[r2SCAN+rVV10] HfZrTaO₆ (space group I4mm) (remark: doubtful: it includes the strain energy of another functional's geometry): heat of formation = -3.44 eV per atom
[HSE06] Ca₂PH (space group P4/nmm): mean atomic volume = 19.0 Å3/atom
[MACE-MPA-0 (machine-learned potential)] Pt₄S (space group P4̄2₁c), at 2.5 GPa: mean atomic volume = 15.1 Å3/atom
[PBEsol] Na₃TaO₄ (sodium orthotantalate) (space group I4̄2m): CBM effective mass = 0.60 m_e
[r2SCAN] VO₂ (vanadium(IV) oxide) (space group Cmcm) (remark: doubtful: the run may have ended in a false, metastable or unconverged electronic or spin state): c-axis length = 6.170 Å, ρ_calc = 3.892 g/cc, mean distance to the closest neighbouring atom = 1.758 Å, minimum first-shell distance around V = 1.678 Å, first-shell V bond distance (max.) = 2.025 Å [expt.: VO2 (monoclinic, P21/c): density = 4.65 g/cm³ (X-ray density)]
[rev-vdW-DF2] Mg2CdCl6 (space group C2/m): calculated E_gap = 3.98 eV
[PET-OMAD-S (machine-learned potential)] NbMoIr₆ (space group P6̄m2): mean atomic volume = 14.4 Å3/atom
[PBEsol0] Rb₂PdH₆ (space group Fm3̄m), (001)-plane biaxial strain: +0.5%: calculated E_gap = 5.18 eV